Simulation summary

Q: What does r2SCAN+rVV10 give for RbTl<sub>2</sub>TaCl<sub>8</sub> [P2/m]?
A: The average Bader charge of Rb is 0.88 e, the average Bader charge of Tl is 0.75 e, the average Bader charge of Ta is 2.59 e and the average Bader charge of Cl is -0.62 e.

Task: estimate the DFT (r2SCAN) result for SrLa2ThN4 [Fmm2].
Answer: heat of formation -1.51 eV per atom